Simulation summary

At the rev-vdW-DF2 level, an Au7Pd5(100) slab (C2/m) (19.3 Å film) shows an electronic density of states near the Fermi level (within about 0.2 eV) of 0.596 states/eV per atom.
According to HSEsol, a rhombohedral BiBaO3(11-20) slab (12.4 Å film) has a theoretical electronic band gap of 1.72 eV.